## YSc4Hf (No. 38)
r²SCAN results
DOS near EF (about ±0.2 eV): 1.509 states/eV per atom

## LiAg3Ru2O6 (C2/m), (010) surface, 4.4 Å film
PBEsol+SOC results
DOS near EF (about ±0.2 eV): 0.324 states/eV per atom
maximum atom-resolved spin moment: 0.455 Bohr magnetons
highest atom-resolved orbital moment mL in absolute value: 0.020 Bohr magnetons

## ZrS (No. 129), (1 0 0)-oriented surface, 8.9 Å film
DFT-LDA results
DOS near EF (about ±0.2 eV): 0.682 states/eV per atom

## BaCa2Sn (Cmcm), (001) surface, 4.5 Å film
r²SCAN+SOC results
DOS near EF (about ±0.2 eV): 0.975 states/eV per atom

## Hf3O (No. 182), (11-20)-oriented surface, 8.3 Å film
r²SCAN+D3(BJ) results
DOS near EF (about ±0.2 eV): 0.876 states/eV per atom

## Y3PBi2 (No. 164), (10-10)-oriented surface, 3.6 Å film
GGA-PBEsol results
DOS near EF (about ±0.2 eV): 0.218 states/eV per atom

## Ti4GaC2Se (No. 187)
rMS-RPBEl results
DOS near EF (about ±0.2 eV): 0.257 states/eV per atom

## MgWRh2 (P4/mmm), (110) surface, 6.1 Å film
HISS results
DOS near EF (about ±0.2 eV): 0.303 states/eV per atom

## Cu2ZnO3 (No. 59), (1 0 0)-oriented surface, 5.9 Å film
GGA-PBEsol results
DOS near EF (about ±0.2 eV): 0.776 states/eV per atom

## KRuO3 (R-3m), (10-11) surface, 13.4 Å film
GGA-PBEsol results
DOS near EF (about ±0.2 eV): 0.500 states/eV per atom

## V2MoCr (No. 123), (1 1 0)-oriented surface, 8.4 Å film
HSE results
DOS near EF (about ±0.2 eV): 0.721 states/eV per atom

## Ag5Sn (No. 12), (1 0 0)-oriented surface, 9.5 Å film
mBEEF results
remark: doubtful
DOS near EF (about ±0.2 eV): 0.345 states/eV per atom

## Ti5Ru6As, slab model of the (001) surface, about 13 Å thick (on the ordered crystal's own axes), with Mn for the outermost Ti
HSE12s results
DOS near EF (about ±0.2 eV): 0.228 states/eV per atom
near-EF spin polarization: 4.70 %
maximum atom-resolved spin moment: 4.524 Bohr magnetons

## Hf3TaMn4 (No. 123), (1 1 0)-oriented surface, 8.7 Å film
GGA-PBEsol results
DOS near EF (about ±0.2 eV): 1.099 states/eV per atom
near-EF spin polarization: -52.95 %
maximum atom-resolved spin moment: 2.296 Bohr magnetons

## HfTa2NbC4 (No. 160), (11-20)-oriented surface, 4.8 Å film
HSE results
DOS near EF (about ±0.2 eV): 0.327 states/eV per atom

## CuZn8 (No. 139)
rMS-RPBEl results
DOS near EF (about ±0.2 eV): 0.319 states/eV per atom

## YIr2B2 (No. 70)
HSE results
DOS near EF (about ±0.2 eV): 0.331 states/eV per atom

## Ru4Ni3, slab model of the (100) surface, about 8 Å thick ({221} on the underlying cubic axes), with Rh for the outermost Ru
HSE results
DOS near EF (about ±0.2 eV): 0.861 states/eV per atom

## Hf2NiC (Cmcm), (001) surface, 8.4 Å film
HSE results
DOS near EF (about ±0.2 eV): 0.353 states/eV per atom

## W3Al8 (No. 12), (1 0 0)-oriented surface, 8.9 Å film
GGA-PBEsol results
DOS near EF (about ±0.2 eV): 0.597 states/eV per atom

## TiFeSi (No. 62), (0 1 0)-oriented surface, 5.8 Å film
GGA-PBEsol results
DOS near EF (about ±0.2 eV): 0.939 states/eV per atom

## Co2Pt5Ni3 (No. 12)
r²SCAN results
DOS near EF (about ±0.2 eV): 0.857 states/eV per atom
near-EF spin polarization: -63.27 %
G_VRH: 106.7 GPa
E_VRH: 276.6 GPa
maximum atom-resolved spin moment: 2.213 Bohr magnetons
ν (Hill average): 0.296

## Rh2Pt (No. 139), (1 0 0)-oriented surface, 9.5 Å film
v2-sregTM results
remark: doubtful
DOS near EF (about ±0.2 eV): 1.742 states/eV per atom

## Ta6CrRu (No. 139), (1 0 0)-oriented surface, 4.5 Å film
vdW-DF-cx results
DOS near EF (about ±0.2 eV): 1.388 states/eV per atom

## Cr2FeAl (F-43m)
optB86b-vdW results
remark: doubtful
DOS near EF (about ±0.2 eV): 0.767 states/eV per atom
average band velocity magnitude at EF: 2.160 10⁵ m/s
near-EF spin polarization: -72.38 %
maximum atom-resolved spin moment: 1.117 Bohr magnetons

## BaCaGa (No. 129), (1 0 1)-oriented surface, 12.9 Å film
vdW-DF3-opt2 results
DOS near EF (about ±0.2 eV): 1.623 states/eV per atom

## La4Pd2Ag5 (P2/m), (100) surface, 7.4 Å film
HSE results
DOS near EF (about ±0.2 eV): 0.522 states/eV per atom

## Y2Rh2Au (P4/mbm), (100) surface, 10.7 Å film
r²SCAN results
DOS near EF (about ±0.2 eV): 0.530 states/eV per atom

## Ba2Ca3Ag2 (No. 12), (1 1 0)-oriented surface, 4.2 Å film
HSE results
DOS near EF (about ±0.2 eV): 0.732 states/eV per atom

## MnPtCu2 (I4/mmm), (100) surface, 7.4 Å film
r²SCAN results
DOS near EF (about ±0.2 eV): 0.345 states/eV per atom
near-EF spin polarization: -25.24 %
maximum atom-resolved spin moment: 4.359 Bohr magnetons

## La2FeCoCGe2 (No. 8), (0 1 0)-oriented surface, 10.1 Å film
DFT-LDA results
DOS near EF (about ±0.2 eV): 0.770 states/eV per atom

## Y2CoAg (No. 123), (1 1 0)-oriented surface, 7.1 Å film
HSE results
remark: doubtful
DOS near EF (about ±0.2 eV): 0.540 states/eV per atom